Crystal	Space group	Case	Functional	Remark	Result
cubic NiAl	Pm$\bar{3}$m, No. 221	substrate-free layer, 1.21 nm thick, parallel to the (110) plane, slab of 6 atomic layers, ordered O adlayer (8.6 atoms/nm²) on the top surface, 300 K, transport along [001]	RPBE on rescaled r2SCAN geometries	not checked against measurements	ballistic electrical conductance per unit width with a rigid -0.2 eV shift of the Fermi level 12.4 G₀/nm; ballistic electrical conductance per unit width with a rigid -0.1 eV shift of the Fermi level 12.1 G₀/nm; ballistic electrical conductance per unit width with a rigid +0.1 eV shift of the Fermi level 12.0 G₀/nm; ballistic electrical conductance per unit width with a rigid +0.2 eV shift of the Fermi level 12.5 G₀/nm
cubic IrAl	Pm$\bar{3}$m, No. 221	substrate-free layer, 0.42 nm thick, parallel to the (110) plane, 2-atomic-layer film with current flowing along [001] at 300 K	PBEsol + non-self-consistent spin-orbit coupling on rescaled r2SCAN geometries	not checked against measurements	ballistic conductance per unit width 5.74 G₀/nm; conductance per unit cross-section in the ballistic limit 1.05 ×10¹⁵ S/m²; ballistic conductance per unit area relative to bulk 3.23; relative conductivity σ/σ$_{bulk}$ (constant-τ approximation, same τ for both) 1.84
cubic Ir	Fm$\bar{3}$m, No. 225	substrate-free layer, 3.11 nm thick, parallel to the (111) plane, slab of 14 atomic layers, ordered O adlayer (7.8 atoms/nm²) on the top surface, 300 K, transport along [10$\bar{1}$]	PBEsol on rescaled r2SCAN geometries	not checked against measurements	ballistic conductance per unit width 57.6 G₀/nm; conductance per unit cross-section in the ballistic limit 1.44 ×10¹⁵ S/m²; ballistic conductance per unit area relative to bulk 0.705; relative conductivity σ/σ$_{bulk}$ (constant-τ approximation, same τ for both) 0.519; ballistic conductance normalised by that of the bare film for the same transport direction 0.821
cubic Al$_3$Sc	Pm$\bar{3}$m, No. 221	substrate-free layer, 1.89 nm thick, parallel to the (111) plane, slab of 8 atomic layers, ordered O adlayer (3.5 atoms/nm²) on the top surface, 300 K, transport along [1$\bar{2}$1]	RPBE on rescaled r2SCAN geometries	not checked against measurements	ballistic electrical conductance per unit width with a rigid -0.2 eV shift of the Fermi level 9.57 G₀/nm; ballistic electrical conductance per unit width with a rigid -0.1 eV shift of the Fermi level 8.85 G₀/nm; ballistic electrical conductance per unit width with a rigid +0.1 eV shift of the Fermi level 8.01 G₀/nm; ballistic electrical conductance per unit width with a rigid +0.2 eV shift of the Fermi level 8.73 G₀/nm
hexagonal MoP	P$\bar{6}$m2, No. 187	substrate-free layer, 0.8 nm thick, parallel to the (0001) plane, 5 atomic layers, Mo-terminated on both sides, T = 300 K, transport along [11$\bar{2}$0]	PBEsol + non-self-consistent spin-orbit coupling on rescaled r2SCAN geometries	not checked against measurements; functionals differ widely on its moments	ballistic conductance per unit width 10.3 G₀/nm; conductance per unit cross-section in the ballistic limit 1.01 ×10¹⁵ S/m²; ballistic conductance per unit area relative to bulk 1.61; relative conductivity σ/σ$_{bulk}$ (constant-τ approximation, same τ for both) 0.831
cubic RuSi	Pm$\bar{3}$m, No. 221	substrate-free layer, 0.76 nm thick, parallel to the (111) plane, 9 atomic layers, Si-terminated on both sides, T = 300 K, transport along [10$\bar{1}$]	RPBE on rescaled r2SCAN geometries	not checked against measurements	ballistic conductance per unit width 6.93 G₀/nm; conductance per unit cross-section in the ballistic limit 0.701 ×10¹⁵ S/m²; ballistic conductance per unit area relative to bulk 1.59; relative conductivity σ/σ$_{bulk}$ (constant-τ approximation, same τ for both) 0.796
orthorhombic TiSi$_2$	Fddd, No. 70	substrate-free layer, 1.7 nm thick, parallel to the (001) plane, axes chosen so that a < b < c, 8-atomic-layer slab, ordered hydrogen overlayer on the upper surface, coverage 5.1 atoms nm⁻², 300 K, current in the [100] direction	PBEsol on rescaled r2SCAN geometries	not checked against measurements	ballistic electrical conductance per unit width with a rigid -0.2 eV shift of the Fermi level 12.1 G₀/nm; ballistic electrical conductance per unit width with a rigid -0.1 eV shift of the Fermi level 11.2 G₀/nm; ballistic electrical conductance per unit width with a rigid +0.1 eV shift of the Fermi level 10.4 G₀/nm; ballistic electrical conductance per unit width with a rigid +0.2 eV shift of the Fermi level 11.6 G₀/nm
CoSi2	Fm-3m	free-standing 0.38 nm thick (110) film, 2 atomic layers, 300 K, current along [001]	r2SCAN	not checked against measurements	ballistic conductance per unit width 3.02 G₀/nm; conductance per unit cross-section in the ballistic limit 0.623 ×10¹⁵ S/m²; ballistic conductance per unit area relative to bulk 0.786; relative conductivity σ/σ$_{bulk}$ (constant-τ approximation, same τ for both) 0.402